CuNb2O6, (100) film, about 11 Å thick (on the ordered crystal's own axes), with S for the outermost O; HISS; largest on-site spin moment: 0.795 μB
CrMnSb2O8 (Cmmm), (010) slab, 9.9-Å-thick slab; HSE12s (remark: not the ground state); largest on-site spin moment: 3.595 μB
AcCuF6 (R-3m); vdW-DF2; largest on-site spin moment: 1.099 μB
GdOCl (P4/nmm), (100) surface, 9.7 Å film; DFT-PBEsol; largest on-site spin moment: 6.856 μB
BaVS3 (Cmc21), (010) surface, 11.4 Å film; DFT-r2SCAN (remark: doubtful: this method may have relaxed the cell to another structure than the given one); largest on-site spin moment: 1.010 μB
CrN (I4/mmm); HISS; largest on-site spin moment: 2.587 μB [experiment: CrN (phase not stated): ordered moment 2.36 μB (for Cr, 4.2 K, low-temperature distorted phase, neutron diffraction)]
Ag2MnCr2S6 (C2/m), (110) slab, 10.1-Å-thick slab; PBEsol+SOC; largest on-site spin moment: 3.127 μB; maximum absolute m_orb over all atomic sites: 0.036 μB
beta-Co2As2O7, (110) slab, 14.9-Å-thick slab; r2SCAN+rVV10; largest on-site spin moment: 2.675 μB
MnAs2F12 (P-1), nanosheet, number of layers: 2; rVV10; largest on-site spin moment: 4.340 μB
K3Mn2O8 (R-3m), neutral missing oxygen atom (2-fold site), calculated in a cell of 26 atoms; DFT-r2SCAN (remark: doubtful); largest on-site spin moment: 1.852 μB
InGa2AlP4 (Pmm2), neutral missing aluminum atom, calculated in a cell of 32 atoms; DFT-PBEsol; largest on-site spin moment: 0.131 μB
CrTiCN (P-1), neutral missing titanium atom (next to 2 C and 4 N), calculated in a cell of 32 atoms; DFT-r2SCAN (remark: doubtful: the cells may differ in a second way, such as a distortion that only some of them made, so their differences needn't come from the stated change); largest on-site spin moment: 2.332 μB
CsVMo2O8 (P-3m1), (10-10) slab, 4.9-Å-thick slab; DFT-r2SCAN; largest on-site spin moment: 0.354 μB
Fr4IrO4 (C2/m), neutral missing francium atom (6-fold site), calculated in a cell of 36 atoms; DFT-PBEsol (remark: not the ground state); largest on-site spin moment: 1.167 μB
SrReF6 (Fm-3m); HISS; largest on-site spin moment: 1.850 μB
MoZnInF6 (P312), (11-20) slab, 11.0-Å-thick slab; DFT-r2SCAN; largest on-site spin moment: 1.958 μB
Rb3CrH6 (Fm-3m); DFT-r2SCAN; largest on-site spin moment: 2.340 μB
InMnF3 (Ama2), (100) surface, 6.1 Å film; DFT-HSE06 (remark: not the ground state); largest on-site spin moment: 4.360 μB
ilmenite-type ZnGeO3 (R-3), Cr substituting for Zn, 1 in 8; DFT-r2SCAN; largest on-site spin moment: 3.237 μB
Ba2MgAs2 (Ibam), carbon-for-arsenic substitution, site fraction 1/12; HISS (remark: doubtful: differences from other cells or methods may come from unequal k-meshes, smearings or other settings); largest on-site spin moment: 0.589 μB
Mn2SSe2 (R-3m), nanosheet, layer count 1; HSEsol; largest on-site spin moment: 4.220 μB
Tl2VCl3F3 (Fmm2); SCAN+rVV10; largest on-site spin moment: 0.963 μB
LiHAlPO5 (P-1), neutral missing aluminum atom (site 2 of 2), calculated in a cell of 36 atoms; DFT-PBEsol (remark: doubtful: differences from other cells or methods may come from unequal k-meshes, smearings or other settings); largest on-site spin moment: 0.272 μB
GdVO4 (I41/amd); LDA+U; largest on-site spin moment: 6.859 μB
NiAgCu4 (P-3m1), (10-10) surface, 9.0 Å film; DFT-r2SCAN (remark: doubtful: two programs disagree under PBEsol); largest on-site spin moment: 0.619 μB
MgFe2P2O8 (P1); DFT-PBEsol; largest on-site spin moment: 3.327 μB
Ba2OsInO6 (Fm-3m); GAM (remark: not the ground state); largest on-site spin moment: 1.992 μB
Mn2TiS4 (Cm), (010) slab, 4.8-Å-thick slab; DFT-r2SCAN; largest on-site spin moment: 4.300 μB
In12Ga3SiN14 (I-4); DFT-PBEsol; largest on-site spin moment: 0.225 μB
MgZnV2O6 (Amm2); DFT-HSE06; largest on-site spin moment: 0.715 μB
PuBr3-type NdBr3, nanosheet, number of layers: 2; HSE03; largest on-site spin moment: 2.853 μB
Mn2GeO4, film, in (010) orientation,, ~14 Å thick; DFT-r2SCAN (remark: not the ground state); largest on-site spin moment: 4.329 μB